Calculated properties

crystal & symmetry & case & method & remark & result \\
\hline
Pt & #225 & interstitial P atom, under 1 bar each of PH3 and H2, if no compound forms & r2SCAN+rVV10 on rescaled r2SCAN geometries & not checked against measurements; run without spin, though r2SCAN would give the crystal moments & log₁₀ c$_{eq}$ (dissolved P atoms per host atom, T = 100 °C) -5.2; log₁₀ c$_{eq}$ (dissolved P atoms per host atom, T = 400 °C) -2.7 \\
IrSi (iridium silicide) & #62 & interstitial P atom, P takes a site of Si and pushes that atom out, under 1 bar of P2, if no compound forms & RPBE on rescaled r2SCAN geometries & not checked against measurements; the lowest interstitial has a host atom off its site, which may take a high barrier to reach; in the undisturbed crystal it would dissolve less, bind to vacancies more strongly and perhaps move faster & log₁₀ c$_{eq}$ (dissolved P atoms per host atom, T = 100 °C) -22.9; log₁₀ c$_{eq}$ (dissolved P atoms per host atom, T = 400 °C) -14.7; log₁₀ c$_{eq}$ (dissolved P atoms per host atom, T = 800 °C) -10.8 \\
ZrSi$_{2}$ (zirconium silicide) & #63 & interstitial P atom, P takes a site of Si and pushes that atom out, under 1 bar of P2, if no compound forms & RPBE on rescaled r2SCAN geometries & not checked against measurements & log₁₀ c$_{eq}$ (dissolved P atoms per host atom, T = 100 °C) -35.1; log₁₀ c$_{eq}$ (dissolved P atoms per host atom, T = 400 °C) -21.4; log₁₀ c$_{eq}$ (dissolved P atoms per host atom, T = 800 °C) -15.0 \\
Co & #194 & interstitial P atom, ferromagnetic, under 1 bar each of PH3 and H2, if no compound forms & PBEsol on rescaled RPBE geometries & not checked against measurements & log₁₀ c$_{eq}$ (dissolved P atoms per host atom, T = 100 °C) -23.4; log₁₀ c$_{eq}$ (dissolved P atoms per host atom, T = 400 °C) -12.4; log₁₀ c$_{eq}$ (dissolved P atoms per host atom, T = 800 °C) -7.2 \\
TiAl$_{3}$ intermetallic & #139 & interstitial P atom, under 1 bar each of PH3 and H2, if no compound forms & r2SCAN+rVV10 on rescaled r2SCAN geometries & not checked against measurements & log₁₀ c$_{eq}$ (dissolved P atoms per host atom, T = 100 °C) -15.7; log₁₀ c$_{eq}$ (dissolved P atoms per host atom, T = 400 °C) -8.5; log₁₀ c$_{eq}$ (dissolved P atoms per host atom, T = 800 °C) -5.0 \\